Computed values

At the GGA-PBEsol level, ScNbRh4 in F-43m shows a formation energy of -0.40 eV/atom.